Simulation summary

monoclinic hafnium(IV) nitride (Hf3N4) (space group C2/m, No. 12), (0 0 1) face, t_film = 10.8 Å; r2SCAN+rVV10; CBM depth below vacuum: 3.48 eV